r2SCAN+rVV10 predicts that the (10-1) surface of Ni2ZrTe3 (P21/m) has a surface energy of 0.20 J/m2.